LaAuBi2 (P4/nmm)
functional: optB86b-vdW
magnetic moment: 0.00 μB/atom